* (0001)-oriented wurtzite Al0.67Sc0.33N between shorted (110)-oriented molybdenum electrodes, 8 cation planes thick, ordered alloy with zigzag chains of the rarer cation, bcc Mo strained to fit the film, abrupt single-domain model, with 1/3 H added for each outermost cation at its top interface, polarized away from the top interface: RPBE on r2SCAN+rVV10 geometries (remark: not checked against measurements) Δ(E_CBM − EF) at the top interface relative to the stoichiometric termination 0.04 eV
* a shorted capacitor of polar (Pca21) Hf0.5Zr0.5O2 (111) between Ru(0001) electrodes, 6 cation planes thick, ordered alloy, hcp Ru strained to fit the film, abrupt single-domain model, polarization counted from cubic fluorite, with V in place of all the outermost cations and 1/2 O added for each outermost cation at its top interface, polarized toward the top interface: PBEsol on r2SCAN+rVV10 geometries (remark: not checked against measurements; sensitive to spin; the film became distorted at an interface) Δ(E_CBM − EF) at the top interface relative to the stoichiometric termination 0.58 eV
* shorted metal-ferroelectric-metal structure of Pca2_1 Hf0.5Zr0.5O2(001) with Ti-terminated TiN(111) as top and bottom electrodes, 8 cation planes thick, ordered alloy, rock-salt TiN strained to fit the film, single domain, polarization counted from cubic fluorite, with Ga in place of all the outermost cations and 1/2 O removed for each outermost cation at its top interface, polarized toward the top interface: RPBE on r2SCAN+rVV10 geometries (remark: not checked against measurements; an interface reacted; the reference film became distorted at an interface) Δ(E_CBM − EF) at the top interface relative to the stoichiometric termination 1.13 eV
* short-circuited Ir(111)/Hf0.5Zr0.5O2(111)/Ir(111) capacitor with the film in the ferroelectric Pca2_1 phase, 6 cation planes thick, ordered alloy, fcc Ir strained to fit the film, abrupt single-domain model, polarization counted from cubic fluorite, with 1/2 F added for each outermost cation at its top interface, polarized toward the top interface: RPBE on r2SCAN+rVV10 geometries (remark: not checked against measurements) Δ(E_CBM − EF) at the top interface relative to the stoichiometric termination 0.18 eV
* Mo/o-Hf0.5Zr0.5O2/Mo stack in short circuit ((001)-oriented Pca2_1 film, (110)-oriented metal), 8 cation planes thick, ordered alloy, bcc Mo strained to fit the film, abrupt single-domain model, polarization counted from cubic fluorite, with V in place of all the outermost cations and 1/2 O added for each outermost cation at its top interface, polarized toward the top interface: LDA on r2SCAN+rVV10 geometries (remark: not checked against measurements; sensitive to spin) Δ(E_CBM − EF) at the top interface relative to the stoichiometric termination 0.77 eV
* a shorted capacitor of polar (Pca21) Hf0.5Zr0.5O2 (001) between O-ended RuO2(100) electrodes, 8 cation planes thick, ordered alloy, rutile RuO2 strained to fit the film, abrupt single-domain model, polarization counted from cubic fluorite, with 1 O removed for each outermost cation at its top interface, polarized away from the top interface: TASK on r2SCAN+rVV10 geometries (remark: not checked against measurements; an electrode reconstructed; sensitive to spin; sensitive to spin in the reference capacitor; the reference film became distorted at an interface) Δ(E_CBM − EF) at the top interface relative to the stoichiometric termination -1.70 eV
* W/o-ZrO2/W stack in short circuit ((001)-oriented Pca2_1 film, (110)-oriented metal), 8 cation planes thick, bcc W strained to fit the film, abrupt single-domain model, polarization counted from cubic fluorite, with 1 O added for each outermost cation at its top interface, polarized away from the top interface: PBEsol on r2SCAN+rVV10 geometries (remark: not checked against measurements) Δ(E_CBM − EF) at the top interface relative to the stoichiometric termination 0.28 eV
* Mo/o-HfO2/Mo stack in short circuit ((001)-oriented Pca2_1 film, (110)-oriented metal), 8 cation planes thick, bcc Mo strained to fit the film, abrupt single-domain model, polarization counted from cubic fluorite, with 1/2 N added for each outermost cation at its top interface, polarized toward the top interface: PBEsol on r2SCAN+rVV10 geometries (remark: not checked against measurements) Δ(E_CBM − EF) at the top interface relative to the stoichiometric termination -0.50 eV